Within TASK on r2SCAN geometries, SiGe (F-43m) with B replacing 3.12% of the Si atoms (7.3×10²⁰ cm⁻³) (ordered-alloy model without spin-orbit coupling, periodic arrangement of neutral dopant atoms, undoped bulk r2SCAN cell dimensions) (remark: the same calculation in HSE06 missed its lab check) is found to have a rigid-band optical mass of the undoped host at the same hole density of 0.293 m_0 and an unscreened ħω_p (undoped host, rigid bands, same hole concentration) of 1.86 eV.